Simulation summary

According to r2SCAN meta-GGA, monoclinic Fe2CoNi [P2/m, #10] has a density of states within about 0.2 eV of the Fermi level of 0.712 states/eV per atom, a mean Fermi velocity of 3.651 10⁵ m/s, a spin polarisation near the Fermi level of -61.87 % and a largest spin moment on one atom of 2.863 μB.